{"formula": "a-InGaZnO₄ (cooling rate 3 K/ps)", "case": "O atom (bonded to 1 In, 1 Ga and 2 Zn; 3.10 Å from the defect) at an O vacancy holding one H (charge -1; as H on metal; the missing O was bonded to 2 In, 1 Ga and 1 Zn; nearest metals Zn at 1.7 Å, Ga at 1.7 Å, In at 2.0 Å, In at 2.3 Å and Zn at 3.2 Å)", "xc": "LAK on r2SCAN geometries", "remark": "such values missed their lab check; a learned potential made the glass; it may ionize in a larger cell; metals trap two of the electrons, and in HSE06 such forms are almost never as stable as charge +1", "¹⁷O C_Q [MHz]": 2.84}
{"formula": "non-crystalline SiO₂ with 4.1 surface OH groups per square nanometer", "case": "reaction O-H* + Mo(PhEt)2 → O-Mo(PhEt)(PhEt·H)* (Mo(PhEt)2 = bis(ethylbenzene)molybdenum) at a full inhibitor layer of (dimethylamino)trimethylsilane (bound by SiMe3(NMe2) + H* → SiC3H9* + C2H7N; 2.8 per nm²), 1.45 nm² supercell", "xc": "rev-vdW-DF2//r2SCAN+rVV10", "remark": "not checked against measurements; a spectator ligand has slipped on or left its metal; an unconfirmed saddle; one patch of a glass that a learned potential made; the slab has a lower form", "transition-state energy relative to the separated reactants [eV]": 3.02, "activation barrier relative to the adsorbed state [eV]": 3.64, "TS energy on the inhibited surface relative to that on the uninhibited surface, each at its best site [eV]": 3.07}
{"formula": "thermal ALD of Rh on Rh(111) using sequential pulses of Rh(Me-amd)(CO)₂, CH₃CH₂I and H₂", "case": "doses: 10 Pa for 2 s then 100 Pa for 10 s then 100 Pa for 10 s, with 5 s purges, Me-amd: N,N'-dimethylacetamidinate", "xc": "a mean-field microkinetic model on rev-vdW-DF2 (worse than guessing on published processes)", "remark": "this model missed its lab check; the model has no sink for the precursor's carbon, so any that stays limits growth; by-products leave only because the model's crowding weakens their binding; self-limited growth; growth that counts as self-limited may still rise with the dose", "net growth per cycle of rhodium at a deposition temperature of 300 °C [atoms/nm²]": 4.0}
{"formula": "non-crystalline HfO₂ with 6.7 surface OH groups per square nanometer", "case": "reaction [C2H5O]* + Ru(EtCp)2 → EtCp* + [C2H5O]Ru(EtCp) (Ru(EtCp)2 = bis(ethylcyclopentadienyl)ruthenium) at a full inhibitor layer of ethanol (bound by EtOH + OH* → C2H5O* + H2O; 5.9 per nm²), less one molecule per cell,, 1.19 nm² supercell", "xc": "ωB97M-V//r2SCAN+rVV10", "remark": "not checked against measurements; from a constrained structure, not a true saddle; one patch of a glass that a learned potential made", "transition-state energy relative to the separated reactants [eV]": 4.80, "activation barrier relative to the adsorbed state [eV]": 5.84}